Calculations on an extra Mn atom in organosilicate glass (SiCOH) whose bridges are one-quarter CH₂ (q = +2, average of the lowest-energy sites of the cells) with r2SCAN (remark: this method missed its lab check; the glass is a bond-switching model) yield a NN distance around Mn of 2.05 angstrom.